First-principles data

Task: estimate the r2SCAN+U+rVV10 result for triclinic Tl₂NiAs₂O₆ (space group P1̄).
Answer: magnetic moment per atom 0.00 μB per atom